{"formula": "titanium indium hydride (Ti9In3H2)", "sg": "R-3m", "xc": "r2SCAN", "maximum local moment m_max [μ_B]": 0.04, "saturation magnetisation μ_0M_s [T]": 0.03, "magnitude of the spin polarisation of the Fermi-level density of states [%]": 7}